Formula & Case & Method & Remark & Result \\
\hline
pair of neutral Mg and Cu atoms in vacuum & most stable electronic state found within the spin-unrestricted approach & scalar-relativistic r²SCAN & spin-contaminated, so the true ground state's may differ & difference between the numbers of majority- and minority-spin electrons at 0.9 Å 1; difference between the numbers of majority- and minority-spin electrons at 1 Å 1 \\
pair of neutral V and Tl atoms in vacuum & most stable electronic state found within the spin-unrestricted approach & scalar-relativistic LDA & unlike r2SCAN's & difference between the numbers of majority- and minority-spin electrons at 1.1 Å 2; difference between the numbers of majority- and minority-spin electrons at 1.3 Å 4 \\
isolated system of two neutral cadmium atoms & most stable electronic state found within the spin-unrestricted approach & scalar-relativistic MP2 & unlike r2SCAN's & difference between the numbers of majority- and minority-spin electrons at 1.5 Å 0.00 \\
pair of neutral Mg and Y atoms in vacuum & most stable electronic state found within the spin-unrestricted approach & scalar-relativistic r²SCAN & spin-contaminated, so the true ground state's may differ & difference between the numbers of majority- and minority-spin electrons at 1.8 Å 1; difference between the numbers of majority- and minority-spin electrons at 2 Å 1; difference between the numbers of majority- and minority-spin electrons at 2.2 Å 1; difference between the numbers of majority- and minority-spin electrons at 3 Å 1 \\
pair of neutral Y and Te atoms in vacuum & most stable electronic state found within the spin-unrestricted approach & scalar-relativistic r²SCAN & - & difference between the numbers of majority- and minority-spin electrons at 1.4 Å 3; difference between the numbers of majority- and minority-spin electrons at 1.6 Å 3; difference between the numbers of majority- and minority-spin electrons at 1.8 Å 1; difference between the numbers of majority- and minority-spin electrons at 2 Å 1; difference between the numbers of majority- and minority-spin electrons at 2.2 Å 1; difference between the numbers of majority- and minority-spin electrons at 2.4 Å 1 \\
an isolated pair of neutral Sr and Hf atoms & lowest electronic state found, spin-unrestricted & scalar-relativistic ωB97M-V & unlike r2SCAN's & difference between the numbers of majority- and minority-spin electrons at 1 Å 2; difference between the numbers of majority- and minority-spin electrons at 1.2 Å 0.00; difference between the numbers of majority- and minority-spin electrons at 2 Å 0.00; difference between the numbers of majority- and minority-spin electrons at 2.2 Å 0.00 \\
pair of neutral Cs and Pb atoms in vacuum & most stable electronic state found within the spin-unrestricted approach & scalar-relativistic r²SCAN & - & difference between the numbers of majority- and minority-spin electrons at 1 Å 1; difference between the numbers of majority- and minority-spin electrons at 1.1 Å 1; difference between the numbers of majority- and minority-spin electrons at 1.2 Å 1; difference between the numbers of majority- and minority-spin electrons at 1.3 Å 1; difference between the numbers of majority- and minority-spin electrons at 1.4 Å 1; difference between the numbers of majority- and minority-spin electrons at 1.5 Å 1 \\
isolated system of two neutral tungsten atoms & most stable electronic state found within the spin-unrestricted approach & scalar-relativistic r²SCAN & spin-contaminated, so the true ground state's may differ & difference between the numbers of majority- and minority-spin electrons at 0.8 Å 0.00; difference between the numbers of majority- and minority-spin electrons at 0.9 Å 0.00; difference between the numbers of majority- and minority-spin electrons at 1 Å 0.00; difference between the numbers of majority- and minority-spin electrons at 1.1 Å 0.00; difference between the numbers of majority- and minority-spin electrons at 1.2 Å 0.00; difference between the numbers of majority- and minority-spin electrons at 1.3 Å 0.00 \\
pair of neutral Be and Ba atoms in vacuum & most stable electronic state found within the spin-unrestricted approach & scalar-relativistic MP2 & unlike r2SCAN's & difference between the numbers of majority- and minority-spin electrons at 0.15 Å 0.00; difference between the numbers of majority- and minority-spin electrons at 0.3 Å 0.00 \\
pair of neutral Al and Rh atoms in vacuum & most stable electronic state found within the spin-unrestricted approach & scalar-relativistic PBE0 & unlike r2SCAN's & difference between the numbers of majority- and minority-spin electrons at 0.45 Å 0.00; difference between the numbers of majority- and minority-spin electrons at 1 Å 0.00 \\
pair of neutral Sc and Cr atoms in vacuum & most stable electronic state found within the spin-unrestricted approach & scalar-relativistic MP2 & less sure, as one determinant describes the pair poorly; unlike r2SCAN's & difference between the numbers of majority- and minority-spin electrons at 1.5 Å 1; difference between the numbers of majority- and minority-spin electrons at 1.6 Å 1 \\
pair of neutral I and Cs atoms in vacuum & most stable electronic state found within the spin-unrestricted approach & scalar-relativistic r²SCAN & spin-contaminated, so the true ground state's may differ & difference between the numbers of majority- and minority-spin electrons at 0.6 Å 2; difference between the numbers of majority- and minority-spin electrons at 0.9 Å 2 \\
pair of neutral Au and Pb atoms in vacuum & most stable electronic state found within the spin-unrestricted approach & scalar-relativistic CCSD(T) & unlike r2SCAN's & difference between the numbers of majority- and minority-spin electrons at 1.5 Å 1 \\
pair of neutral V and Ag atoms in vacuum & most stable electronic state found within the spin-unrestricted approach & scalar-relativistic PBE0 & unlike r2SCAN's & difference between the numbers of majority- and minority-spin electrons at 0.6 Å 4 \\
pair of neutral Ni and As atoms in vacuum & most stable electronic state found within the spin-unrestricted approach & scalar-relativistic PBE0 & unlike r2SCAN's & difference between the numbers of majority- and minority-spin electrons at 0.45 Å 1; difference between the numbers of majority- and minority-spin electrons at 1.4 Å 3; difference between the numbers of majority- and minority-spin electrons at 1.8 Å 3 \\
pair of neutral As and Ba atoms in vacuum & most stable electronic state found within the spin-unrestricted approach & scalar-relativistic r²SCAN & - & difference between the numbers of majority- and minority-spin electrons at 2.2 Å 1; difference between the numbers of majority- and minority-spin electrons at 2.4 Å 1 \\